Calculated properties

[SCAN+rVV10] BiSb₃Se₆ (space group Pm, no. 6): excess enthalpy over a mechanical mixture of R3̄m Bi₂Se₃ and R3̄m Sb₂Se₃ = 0.876 meV per atom